DFT results

Formula & Space group & Functional & Remark & Energy of mixing from Nb2N and Ta2N in the P-31m structure [meV/atom] \\
\hline
TaNbN & P1, no. 1 & RPBE & doubtful: it includes the strain energy of another functional's geometry & -5.034 \\